First-principles data

Formula & Space group & Case & Method & Remark & Result \\
\hline
Ir5Pt & P4/mmm & (110) surface, 3.8 Å film & PET-OMAD-S (machine-learned potential) & - & E$_{surf}$ 2.8 J/m² \\
(0001)-oriented In1 Pd3 surface & P6$_3$/mmc & 9.1 Å slab & GGA-PBEsol & doubtful & N(E) within ~0.2 eV of E$_F$ 1.064 states/eV per atom \\
FrNbF6 & R-3 & - & r²SCAN & - & E$_{form}$ -3.4 eV atom⁻¹ \\
(100)-oriented Ag1 Cu1 Mg1 surface & P4/nmm & 7.6 Å slab & GGA-PBEsol & - & N(E) within ~0.2 eV of E$_F$ 0.362 states/eV per atom \\